| compound | system | method | remark | F passivation (binding) energy vs. interstitial F at 6.0 Å depth in Al0.25Ga0.75N, E_F − E_VBM = 0 in Al0.25Ga0.75N, positive if bound [eV] |
|---|---|---|---|---|
| •N≡Ga3 dangling bond with an added F, near the interface of Si3N4 on polar-face Al0.25Ga0.75N | 1.0 Å into the Al0.25Ga0.75N from interface 2, the N face, (000-1), of Al0.25Ga0.75N against Si3N4 | HSE06 | one site in one model; the site was built around H, so may be tight; a lower structure may be missing; a nearby site is lower; a lower state of another sort isn't counted; not checked against measurements | 2.75 |